Simulation summary

| Compound | System | Theory | Remark | Thermodynamic charge-state transition energy (+2/0) measured from the valence band top of amorphous In<sub>2</sub>O<sub>3</sub> [eV] |
|---|---|---|---|---|
| La-decorated O vacancy (2 adjacent Hf replaced with 2 La) in the vicinity of the a-HfO<sub>2</sub>-on-a-In<sub>2</sub>O<sub>3</sub> interface | 1.0 Å into the a-HfO<sub>2</sub> from interface 1 | HISS | one site in one model; the same calculation in HSE06 missed its lab check | 1.79 |